We ran r2SCAN+rVV10 with HSE06 band edges on tantalum substituting for titanium (Ta_Ti) in 1T-titanium disulphide (in the growth that favours it most) and found that its formation energy with Fermi level at valence band top (charge +1) is -0.40 eV and its formation energy with Fermi level at valence band top (charge 0) is 0.22 eV.